Calculations on a 5-layer stack of MoS2 in AbA BaB CbC BcB CbC stacking (anion positions in capital letters, lowest atomic plane first) with r²SCAN+rVV10 yield an interlayer gap d between layers 1 and 2 from the bottom, measured between facing atomic planes of 3.115 Å, an interlayer gap d between layers 2 and 3 from the bottom, measured between facing atomic planes of 3.088 Å, an interlayer gap d between layers 3 and 4 from the bottom, measured between facing atomic planes of 3.108 Å and an interlayer gap d between layers 4 and 5 from the bottom, measured between facing atomic planes of 3.116 Å.
Calculations on a 5-layer stack of WS2 in AbA CaC AcA CbC BcB stacking (sites lettered from the bottom, anions in capitals) with rev-vdW-DF2 (remark: not checked against measurements) yield an interlayer gap d between layers 1 and 2 from the bottom, measured between facing atomic planes of 3.051 Å, an interlayer gap d between layers 2 and 3 from the bottom, measured between facing atomic planes of 3.056 Å, an interlayer gap d between layers 3 and 4 from the bottom, measured between facing atomic planes of 3.050 Å and an interlayer gap d between layers 4 and 5 from the bottom, measured between facing atomic planes of 3.056 Å.
With r²SCAN+rVV10, we obtain for WSe2 (4 layers, AbA CaC AbA BcB polytype) (anion positions in capital letters, lowest atomic plane first) an interlayer gap d between layers 1 and 2 from the bottom, measured between facing atomic planes of 3.282 Å, an interlayer gap d between layers 2 and 3 from the bottom, measured between facing atomic planes of 3.277 Å and an interlayer gap d between layers 3 and 4 from the bottom, measured between facing atomic planes of 3.281 Å.
Calculations on a 5-layer stack of BN in Ab Bc Cb Ac Cb stacking (anion positions in capital letters, lowest atomic plane first) with optB86b-vdW (remark: not checked against measurements) yield an interlayer gap d between layers 1 and 2 from the bottom, measured between facing atomic planes of 3.260 Å, an interlayer gap d between layers 2 and 3 from the bottom, measured between facing atomic planes of 3.267 Å, an interlayer gap d between layers 3 and 4 from the bottom, measured between facing atomic planes of 3.248 Å and an interlayer gap d between layers 4 and 5 from the bottom, measured between facing atomic planes of 3.255 Å.